Simulation summary

Crystal, Symmetry, System, Functional, Remark, Result, observed
Ni3Ge2, Pmma, -, GGA-PBEsol, -, bulk modulus K 180 GPa, -
CuCl2, #36, -, HSE06+D3, -, computed bandgap 2.56 eV, -
Ta4Ni3Os3Rh2, #6, -, r²SCAN, -, calculated density 16.32 g/cm³; crystal binding energy relative to isolated atoms 7.14 eV per atom; DOS at the Fermi level 0.501 per eV per atom, -
Sc7Ga(AsO4)8, C2/m, (201) surface, r²SCAN, -, specific surface energy 0.80 J/m², -
KLiCuTaS4, #40, -, HSE, -, computed bandgap 3.21 eV, -
VMoN3, #63, -, r²SCAN, -, heat of formation -0.64 eV per atom, -
CdGa2SiP4, #121, (102)-oriented surface, r²SCAN, -, ionisation energy 5.62 eV, -
NaYMnWO6, P21, -, HSE, -, computed bandgap 3.55 eV, -
ScMnSi, #189, -, r²SCAN, -, shear modulus μ 74 GPa; Young's modulus E 176 GPa, -
NaBa4Cu3S4F4, #111, (210)-oriented surface, r²SCAN, -, specific surface energy 0.61 J/m², -
Na3TaSe4, #114, -, r²SCAN+rVV10, -, volume per atom 25.4 Å3/atom, -
Tl2GeO3, #64, -, r²SCAN, -, heat of formation -1.31 eV per atom, -
TaNiPd2, #139, "(112)-oriented surface, no spin", r²SCAN, -, specific surface energy 2.15 J/m², -
TaNbSi, #189, -, r²SCAN, -, net spin moment 0.00 μ_B/atom, -
Cu3SbTe4, #121, -, r²SCAN+rVV10, -, calculated density 6.23 g/cm³; crystal binding energy relative to isolated atoms 3.21 eV per atom; DOS at the Fermi level 0.253 per eV per atom, -
Pd9Ti12Se8S16, #166, (10-14)-oriented surface, r²SCAN, -, specific surface energy 0.41 J/m², -
CsLa5Ni12Ge12, #123, -, r²SCAN, -, heat of formation -0.56 eV per atom, -
Co3Al5O12, R3, -, r²SCAN, -, bulk modulus K 262 GPa, -
Mg2Si, Pnma, -, r²SCAN, -, calculated density 2.17 g/cm³; crystal binding energy relative to isolated atoms 2.81 eV per atom; DOS at the Fermi level 0.121 per eV per atom, "Mg2Si (cubic, Fm-3m): density 1.94 g/cm³ (298 K)"
Ca8Ti7TcO24, #2, (1-10)-oriented surface, r²SCAN, -, specific surface energy 1.27 J/m², -
Co4Si3B, #146, -, r²SCAN, the magnetic order is undecided, maximum local magnetic moment 0.59 μ_B; μ0M 0.00 T; absolute DOS spin polarization at EF 0.00 %; energy of the lowest non-ferromagnetic order relative to the ferromagnetic state -4 meV per magnetic atom, -
CuAg3Au2, #12, slab: large, r²SCAN, -, H adsorption energy (r2SCAN) -0.05 eV; adsorption energy of CO calculated with the r²SCAN functional -0.85 eV; r2SCAN adsorption energy of H relative to that of CO 0.81 eV, -
Hf5Re3Hg3, #129, -, r²SCAN, -, heat of formation -0.28 eV per atom, -
Sc2Zr3MoN6, #65, -, GGA-PBEsol, -, heat of formation -1.73 eV per atom, -